Computed values

Formula & Space group & Theory & Result \\
\hline
SrBiO2I & Cmcm & r2SCAN shifted to the HSE06 gap+SOC & a-axis refractive index at 589 nm 2.26; b-axis refractive index at 589 nm 2.15; c-axis refractive index at 589 nm 2.28 \\
CsYbGeTe3 & Cmcm & r2SCAN+rVV10 & closest Ge–Te contact distance 2.68 Å; closest Yb–Te contact distance 3.05 Å; closest Cs–Te contact distance 3.84 Å \\
perovskite Mn2CrSbO6 & - & r2SCAN+U & second-order elastic constant C11 310 GPa; second-order elastic constant C12 152 GPa; second-order elastic constant C13 112 GPa; second-order elastic constant C22 350 GPa; second-order elastic constant C23 117 GPa; second-order elastic constant C33 326 GPa \\
BaNiN & Pnma & r²SCAN & net spin moment 0.00 μB per atom \\
C10H18N4O2 & P21212 & r2SCAN+rVV10 & electron effective mass 7.00 m_e \\
Y2Sc2CSb2 & I4/mmm & r²SCAN & net spin moment 0.18 μB per atom \\
La2Mg7 & R-3m & r²SCAN & σ_abs/V for a small spherical nanoparticle in water at λ = 400–700 nm 20 μm²/μm³; σ_abs/V for a small spherical nanoparticle in water at λ = 700–1350 nm 4.5 μm²/μm³ \\
GaSbO3 & Cc & HSE & computed minimum direct energy gap 3.46 eV; computed band gap in the presence of spin-orbit coupling 3.39 eV; computed direct band gap with SOC 3.44 eV \\